DFT results

PBE predicts that Hf1 O12 Si3 Ti2 [P1, #1] (remark: doubtful) has a directional harmonic mean hole mass ⟨1/m_h*⟩⁻¹ of 3.120 m_0.
r2SCAN+SOC predicts that Ge2 Pb1 Si1 [R3m, #160] (remark: doubtful: it includes the strain energy of another functional's geometry) has an E_f of 0.23 eV/atom.
PBE predicts that a neutral Si-on-C antisite defect (Si_C) (site 1 of 2) in C1 Si1 [P63mc, #186] (32-atom simulation cell, +3.6% equibiaxial strain parallel to (0001)) has an average outward relaxation of the first-neighbor shell around the defect of 0.217 Å and a max. displacement of host atoms of 0.267 Å.
PBEsol predicts that the (110) surface of chalcopyrite CuInS2 (film thickness 3.9 Å) has a conduction band minimum below the vacuum level of 4.02 eV. Experiment gives CuInS2 (chalcopyrite, I-42d) an electron affinity of 4.04 eV.